Simulation summary

- GaAsP2Se6 (R3), sheet, 2 layers: rVV10 cleavage energy 0.34 J/m2